First-principles data

Zr3HfO8 [Pmm2] (+0.75% uniaxial strain along [100]) was studied in DFT (PBEsol), where its mean electron mass equals 0.79 electron masses.
wurtzite ZnTe [P6₃mc] was studied in DFT-LDA, where its static permittivity equals 10.8. As measured, ZnTe (zincblende) has a static permittivity of 10.1 (unclamped).
Within DFT (PBE), trigonal Ge3 Hf1 Sn4 [P3m1] is found to have a density of 5.770 g/cm³, a mean distance to the nearest neighbour of 2.691 Å, a lattice constant a of 4.414 Å, a lattice constant c of 14.86 Å and a mean distance from the Hf site to its 4 nearest neighbours of 2.793 Å.
Within DFT (PBEsol), tetragonal F1 La1 O1 [P4/nmm] is found to have a density of 6.959 g/cm³, a mean distance to the nearest neighbour of 2.392 Å, a lattice constant a of 3.608 Å, a lattice constant c of 6.376 Å and a mean distance from the O site to its 13 nearest neighbours of 2.841 Å. In experiments on F1 La1 O1 (P4/nmm), a = 4.08, c = 5.798 Å (γ (tetragonal), 298 K, powder X-ray diffraction). In experiments on F1 La1 O1 (phase not stated), the density is 6.02 g/cm³.